Ga_As defect near the Al<sub>2</sub>O<sub>3</sub>/In<sub>0.5</sub>Ga<sub>0.5</sub>As(001) interface with cation termination, 8.0 Å deep in In<sub>0.5</sub>Ga<sub>0.5</sub>As, measured from interface 1 (upper cation-terminated (001) face of In<sub>0.5</sub>Ga<sub>0.5</sub>As against Al<sub>2</sub>O<sub>3</sub>), 2 Ga + 2 In neighbours by TASK (remark: one site in one model; one charge is only metastable; the same calculation in HSE06 missed its lab check) => transition level above valence band of In0.5Ga0.5As (+2/+1) -0.56 eV, transition level above valence band of In0.5Ga0.5As (+1/0) -0.29 eV
V_PF complex close to the In<sub>0.5</sub>Ga<sub>0.5</sub>As(pseudomorphic)/InP(001) interface, 2.3 Å deep in InP, measured from interface 1 by HISS (remark: one site in one model; a metastable level in HSE06; the same calculation in HSE06 missed its lab check) => transition level above valence band of In0.5Ga0.5As (+2/+1) 0.73 eV